r²SCAN+rVV10 predicts that AgP3Se6 (C2) has a total magnetic moment per atom of 0.00 μ_B/atom.
r2SCAN predicts that Nb2TiHfLa4O6N6 (P1) has a total magnetic moment per atom of 0.00 μ_B/atom.
r²SCAN+rVV10 predicts that HfPbCl6 (R-3) has a total magnetic moment per atom of 0.00 μ_B/atom.
r2SCAN gives Ti4SiN3 (R-3m) a total magnetic moment per atom of 0.00 μ_B/atom.
r2SCAN gives CdBa2As2 (Pm) a total magnetic moment per atom of 0.00 μ_B/atom.
HSEsol predicts that Ga4SnS4 (Pa-3) has a total magnetic moment per atom of 0.00 μ_B/atom.
r2SCAN gives Co3PtAl4 (P4/mmm) (remark: the magnetic order is undecided) a total magnetic moment per atom of 0.04 μ_B/atom.
r2SCAN predicts that Ir8Bi3Sb5Se5S3 (R3) has a total magnetic moment per atom of 0.00 μ_B/atom.
HSE06 gives Ga2Ge3O9 (Cm) a total magnetic moment per atom of 0.00 μ_B/atom.
r2SCAN predicts that Lu4Sb3Se (Cmmm) has a total magnetic moment per atom of 0.00 μ_B/atom.
LDA gives Be2Pt2Na (I4/mmm) a total magnetic moment per atom of 0.00 μ_B/atom.
r2SCAN gives SnTlF6 (R-3) a total magnetic moment per atom of 0.00 μ_B/atom.
r2SCAN predicts that Bi7Ni4Mg3Lu4Li3 (R3) has a total magnetic moment per atom of 0.00 μ_B/atom.
r²SCAN+rVV10 gives Cd2HgPoTe2 (P3m1) a total magnetic moment per atom of 0.00 μ_B/atom.
r²SCAN+rVV10 gives Na2RbAs (Fm-3m) a total magnetic moment per atom of 0.00 μ_B/atom.
r2SCAN gives Sn3InNaGe2 (C2) a total magnetic moment per atom of 0.00 μ_B/atom.
r²SCAN+rVV10 predicts that BiNaCl4 (P2/c) has a total magnetic moment per atom of 0.00 μ_B/atom.
r²SCAN+rVV10 predicts that Rb2HTeI (R3m) has a total magnetic moment per atom of 0.00 μ_B/atom.
r2SCAN predicts that PdGe2O6 (P4_2/mnm) has a total magnetic moment per atom of 0.00 μ_B/atom.
r2SCAN gives Co9Fe3Si4 (P6_3/mmc) a total magnetic moment per atom of 0.94 μ_B/atom.
r2SCAN gives Mn3FeSi4 (R3) a total magnetic moment per atom of 0.90 μ_B/atom.
vdW-DF-cx predicts that LaHBr2 (R3m) has a total magnetic moment per atom of 0.00 μ_B/atom.
HSE06 gives B2O3 (Imm2) a total magnetic moment per atom of 0.00 μ_B/atom.
r2SCAN predicts that Y2GeO5 (Pnma) has a total magnetic moment per atom of 0.00 μ_B/atom.